Task: estimate the OFR2 result for CrRh5 (#65).
Answer: formation enthalpy -0.1 eV atom⁻¹